First-principles data

Formula, Symmetry, Functional, Result
PuAl3, Pm-3m, r²SCAN, states at the Fermi level per eV per atom of its element (Pu 6d) 0.40; states at the Fermi level per eV per atom of its element (Pu 5f) 2.14; states at the Fermi level per eV per atom of its element (Al 3p) 0.19
BiTeO4, "Cc, #9", r2SCAN shifted to the HSE06 gap, refractive index at long wavelengths 2.24; electronic permittivity 5.01; refractive index at 589 nm 2.32; birefringence at long wavelengths 0.093; birefringence at 589 nm 0.109; Abbe number 22
NaTl2IrO6, R3, r²SCAN, "sizes of spin moments (with spin-orbit coupling, Ir) 0.75 μB; net spin moment (with spin-orbit coupling) 1.81 μB per formula unit"
C7H3Cl2N, C2/m, r2SCAN+rVV10, elastic constant (C44) 2.2 GPa; elastic constant (C55) 5.6 GPa; elastic constant (C66) 12.6 GPa; elastic constant (C15) -4.0 GPa; elastic constant (C25) -2.1 GPa; elastic constant (C35) 1.3 GPa
Na2GeTeO6, "P-31c, #163", r²SCAN, hole mass (in the ab plane) 16 m_e; hole mass (along c) 32 m_e
Ti2CSb, "P63/mmc, #194", r²SCAN, states at Fermi level with spin-orbit coupling 0.65 per eV per atom
LaAu4Cd2, I4/mmm, r²SCAN, resistivity times mean free path along worst axis 15.5 ×10⁻¹⁶ Ω m²
Au3Ag2Cu3, "Immm, #71", r²SCAN, bulk modulus 139 GPa
LaBi2O6, P-31m, r²SCAN, states at the Fermi level per eV per atom of its element (La 5d) 0.23; states at the Fermi level per eV per atom of its element (La 4f) 0.071; states at the Fermi level per eV per atom of its element (Bi 6s) 0.52; states at the Fermi level per eV per atom of its element (Bi 6p) 0.005; states at the Fermi level per eV per atom of its element (O 2p) 0.35
SnY3Se2, "Immm, #71", r2SCAN+rVV10, mean Bader basin volume (Y) 16.5 Å³; mean Bader basin volume (Sn) 40.0 Å³; mean Bader basin volume (Se) 32.9 Å³
RhCaSr, "Cmce, #64", r²SCAN, magnetic moment 0.05 μB/atom
CeRb2Cl6, "P-3m1, #164", HSE, theoretical least direct gap 3.14 eV; theoretical band gap with spin-orbit coupling 3.05 eV
WGdRaKO6, "F-43m, #216", r²SCAN, "sizes of spin moments (with spin-orbit coupling, Gd) 6.82 μB; net spin moment (with spin-orbit coupling) 6.97 μB per formula unit"
TcRb3O3, "Cmcm, #63", r²SCAN, formation energy -1.51 eV/atom
CuNa2Si4O10, "P-1, #2", r2SCAN+U, field gradient Vzz (Cu) -14.6 ×10²¹ V/m²; field gradient's asymmetry (Cu) 0.11; quadrupole coupling size (Cu) 77.7 MHz; highest NQR line (Cu) 38.9 MHz
Mn2YBaS5, "P4/mmm, #123", r²SCAN, mean Bader basin volume (Ba) 27.4 Å³; mean Bader basin volume (Y) 14.6 Å³; mean Bader basin volume (Mn) 11.5 Å³; mean Bader basin volume (S) 26.8 Å³
MoCdSbO6, "P42nm, #102", r2SCAN+U, Neel temperature 6.9 K; mean field temperature 9.3 K; Curie Weiss temperature -5.4 K; magnon bandwidth 7.3 meV; fastest magnon speed 2.8 km/s; slowest magnon speed 1.5 km/s
IrMn2Ti3, "P4/mmm, #123", r²SCAN, mean Bader basin volume (Ti) 9.6 Å³; mean Bader basin volume (Mn) 16.2 Å³; mean Bader basin volume (Ir) 21.1 Å³
Sr2ScMoO6, P-1, r2SCAN+U, formation energy -3.12 eV/atom
AuRhF5, C2/c, r²SCAN, other spins edge below the valence band top 0.07 eV; other spins edge above the conduction band bottom 0.91 eV
YPdSb, P63mc, r²SCAN, states at the Fermi level per eV per atom of its element (Y 4d) 0.13; states at the Fermi level per eV per atom of its element (Pd 4d) 0.028; states at the Fermi level per eV per atom of its element (Sb 5s) 0.003; states at the Fermi level per eV per atom of its element (Sb 5p) 0.053
C12H19NO6, P21, r2SCAN+rVV10, nearest neighbours (H–O) 0.99 Å; nearest neighbours (H–N) 1.02 Å; nearest neighbours (C–H) 1.08 Å; nearest neighbours (C–C) 1.36 Å; nearest neighbours (C–O) 1.36 Å
CoBa2O4, "P21/c, #14", r2SCAN+U, electron effective mass 8.40 m_e
EuN3O9, "P21/c, #14", r2SCAN+rVV10, mean Bader basin volume (Eu) 14.5 Å³; mean Bader basin volume (N) 5.8 Å³; mean Bader basin volume (O) 14.7 Å³